Computed values

A neutral Sb vacancy in KSbTe2 (R-3m) (Sb-rich) was studied in r2SCAN+rVV10, where its formation energy equals 2.50 eV.
Within DFT-r2SCAN, matlockite-type calcium fluoride bromide is found to have a magnetic moment per atom of 0.00 μB per atom.